Computed values

According to ωB97M-V/SMD//B3LYP-D4, the first transition state in the aqueous cleavage of the Si-N bond of Si(NH2)(OH)2-N(SiH3)2 (a cluster model of silicon nitride) by OH⁻ with N(CH3)4⁺ (3 further explicit waters, etchant at 1 mol/L, its parts already together, associative path; at this point: Si-O forms) has a Si-N WBO (bond to leaving group) of 0.65, a partial charge on the central Si from IAO population analysis of 1.78 e, a q_IAO(leaving N) of -1.33 e and a WBI of the forming Si–O bond of 0.20.
According to r2SCAN on r2SCAN+rVV10 geometries, a Si atom (in C6H18SbSi2Sn; bonded to 3 C and Sb; one of 2 alike) of the adsorbed product of the step O-SnCl* + Sb(SiMe3)3 → O-Sn(Sb(SiMe3)2)* + SiMe3Cl (earlier: SnCl2 binds at O-H and loses Cl as HCl) on α-cristobalite SiO₂(101) slab with single (Q3) silanols at a coverage of 4.9 nm⁻² (coverage 0.61 × 10¹⁴ cm⁻²) (remark: the product may have lower forms) has a Bader charge on Si in the ground state of 2.18 e.
At the ωB97X-D3(BJ) level, the reactant complex of the gas-phase insertion Ti(N(CH3)2)2Cl2 + SiCl2 → Ti(N(CH3)2)2(SiCl3)Cl (spin singlet) shows a r_Ti–Cl (bond cleaved in the reaction) of 2.59 Å, a Mayer bond order of the reaction's scissile Ti–Cl bond of 0.45, a Ti–Si distance (bond formed in the reaction) of 3.21 Å, a Ti-Si MBO (bond formed on reaction) of 0.03, a Si–Cl distance (bond formed in the reaction) of 2.24 Å and a Si-Cl MBO (bond formed on reaction) of 0.80.
According to r2SCAN with a full core hole, an O atom (of a hydroxyl; neighbours Ga at 1.87 Å (which has 4 O), In at 2.16 Å (5 O); H at 0.996 Å; 1.0 Å from the defect) at interstitial H (charge +1; as a hydroxyl; nearest metals Ga at 2.3 Å, Ga at 2.5 Å, In at 2.7 Å, In at 2.8 Å and Ga at 3.3 Å) in amorphous In-Ga oxide (In:Ga = 1:1) (1 eV broadening, energy scale calibrated to ZnO's measured peak) (remark: such values missed their lab check; a learned potential made the glass; includes a lasting rearrangement of the glass) has a photon energy at which the O K-edge absorption cross section first reaches 0.25 Mb of 533.48 eV, an O K-edge XAS intensity-weighted average energy (IWAE, 528–548 eV) of 539.63 eV, an oxygen K-edge absorption peak energy (1st of 2 peaks) of 540.1 eV and an E_peak (O K-edge XAS, 2nd of 2 peaks) of 544.6 eV.
At the r2SCAN molecular dynamics level, the recoil ejection of GeF from the surface of initially bare Ge(100), with buckled dimers (p(2×2)), then modified (added F: 12.5 per nm²) (kick along the outward normal to the group GeF as a whole, which has 2 Ge-Ge and 2 Ge-F bonds to the surface and whose Ge lies 1.73 Å below the highest atom, 1.28 nm² cell at 0 K, one trajectory after a recoil of 5.754 eV) shows an outward normal displacement Δz of GeF at 147.75 fs of 3.51 Å and an outward normal displacement Δz of GeF at 177.17 fs of 4.03 Å.
According to PBEsol on HSE06 geometries, Nb_Zr–N_O in monoclinic zirconium(IV) oxide (P2₁/c) (charge -1, spin 1/2, on the O site with 4 Zr at a mean 2.21 Å, about C1 symmetry, nucleus: Zr with 6 O at 2.07 to 2.31 Å and 1 N at 2.19 Å, 3.34 Å from the atom with the most spin) (remark: hardly checked against measurements for such a metal; the isotropic part lacks core polarization) has a ⁹¹Zr dipolar hyperfine term T (A∥ = a_iso + 2T) of -1.20 MHz.
At the r2SCAN+rVV10 level, the reaction SiH3* → SiH2* + H* (decomposition of an adsorbed fragment; the group's H moves to a surface C atom that is bonded to its site) at the two atoms of one dimer (C-SiH3 and bare C) on otherwise H-covered C(001)-2×1 (diamond) (1.01 nm² slab cell) shows a R(H-C) in the transition-state geometry, new bond of 1.60 Å, a d(Si–H) at the TS (bond cleaved) of 1.66 Å and a minimum possible magnitude of the imaginary frequency at the saddle point of 1524 cm^-1.
At the DFT (r2SCAN) level, an O interstitial near where Al₂SiO₅ meets the (0001) face of GaN (3.1 Å into the amorphous Al2SiO5 from interface 2, the N face, (000-1), of GaN against Al2SiO5, bonded to 1 Al + 1 O at charge +1, bonded to 1 Al + 1 Si at charge -2, Fermi level at the VBM of GaN, against O2 molecules) (remark: one site in one model; includes a wider rearrangement of the stack; the defect moves or rebonds away from this site; not checked against measurements) shows a formation energy of the defect with charge q = -2 of 3.08 eV.
At the DD-r2SCAN level, Fᵢ–P_N in gallium mononitride (GaN) (total magnetic moment 0 μB for q = +3 and 1 μB for q = +2, metastable configuration at q = +2) (remark: it has rearranged away from the named sites; one charge is never the lowest (negative U)) shows an offset ΔQ of the potential energy curve minima for charge states +3 and +2 of 4.03 amu^½ Å and a maximum atomic displacement between charge states +3 and +2 of 0.27 Å.
At the DFT (r2SCAN) level, Sn at a Σ = 5 (001) twist boundary in bcc Mo (Mo substitutional site, 1.7 Å off the boundary plane, 1 solute/0.99 nm²) (remark: this method missed its lab check) shows an E_seg vs. substitutional solute in bulk Mo (E_seg < 0: segregation favored) of -0.58 eV.
At the r2SCAN+rVV10//rev-vdW-DF2 level, the reaction Al(acac)Cl2* → Al(acac)Cl* + Cl* on Al/Cu-terminated θ-CuAl2(101) (acac: acetylacetonate) (remark: the same calculation in rev-vdW-DF2 missed its lab check; no saddle, as the path falls straight to the products; the top lies below the separated reactants or products) shows a barrier along the proposed path, relative to the adsorbed reactant of -0.07 eV and an Ea,app along the proposed path (gas-phase reactant as reference) of -1.30 eV.
At the PBE0-D4//rev-vdW-DF2 level, solid Fe2(acac)3(hfac)2 (crystalline molecular solid, P1̄, 2 formula units per primitive unit cell, crystallographic disorder removed in the model) (remark: the same calculation in rev-vdW-DF2 missed its lab check on differences between like compounds) shows a static-lattice sublimation energy of 144.2 kJ mol⁻¹, a ΔH_sub(298 K) estimated as ΔE_static − 2RT of 139.2 kJ mol⁻¹ and a D4 dispersion correction to the static sublimation energy of 163.0 kJ mol⁻¹.
At the DFT (r2SCAN) level, the (101̄1) surface of lithium metatantalate (LiTaO₃) (R3c) (LiNbO₃-type, slab thickness 16.9 Å, relaxation in 1×1 periodicity, corrugated cleavage interlocking by 0.60 Å, O outermost on each face) (remark: may depend on the slab's thickness; the slab may have begun to change phase, so it may depend on the thickness; on a k-mesh that may miss the band edges) shows a calculated slab band gap including surface states of 2.17 eV.
At the DD-r2SCAN + one-dimensional multiphonon theory with HSE06 coupling level, Cᵢ–S_C in 4H-carborundum (hexagonal C site, spin moment 0 μB in charge state 0 and 1 μB in charge state -1) (remark: it has rearranged away from the named sites; from an extrapolated curve; such values missed their lab check badly, and real capture can be far faster) shows a σn(T = 300 K) for direct multiphonon capture of an electron at a defect of charge 0 of 3.2e-14 cm².
At the PBEsol ΔSCF on r2SCAN geometries level, Sb_Ge–Ga_Ge in rutile germanium(IV) oxide (charge 0, atom: Sb with 6 O at 1.93 to 1.97 Å, part of the defect) (remark: such values missed their lab check, which had only other elements) shows a Sb 3d XPS chemical shift vs. Sb on the Ge site (q = +1) of -0.45 eV.
At the DFT (PBEsol) level, a one-layer AlGaSeTe₂ sheet isostructural with α-In₂Se₃, atomic layers Te-Al-Se-Ga-Te counted from the bottom (AbBaC polar variant, separately relaxed lattice constant, reference polar form with tetrahedral metal at the bottom) (remark: not checked against measurements; the gap closes away from the polar form, so it's sensitive to the k-mesh; the polar form is unstable) shows an energy measured from that of the polar configuration of 12.66 meV per 5-atom cell.